- Na$_{3}$LiNiRuO$_{6}$ (space group C2): r²SCAN+U mean electron effective mass 18.00 electron masses
- CuIrTeO$_{6}$ (space group P$\bar{3}$1c): DFT-HSE06 mean electron effective mass 0.65 electron masses
- AlSn$_{4}$Sb$_{5}$ (space group R3m): r²SCAN+rVV10 mean electron effective mass 0.52 electron masses
- KEuI3 (space group Cmcm): r²SCAN+rVV10 mean electron effective mass 0.62 electron masses
- ordered Hf$_{0.5}$Ti$_{0.5}$O$_{2}$ (space group I4$_{1}$md): DFT-r2SCAN mean electron effective mass 3.00 electron masses
- LaMnSbO6 (space group P312): r²SCAN+U mean electron effective mass 7.80 electron masses
- Tl$_{2}$Y$_{2}$TiS$_{6}$ (space group C2/m): r²SCAN+rVV10 mean electron effective mass 2.40 electron masses
- KBrO$_{4}$ (space group Pnma): DFT-r2SCAN mean electron effective mass 0.84 electron masses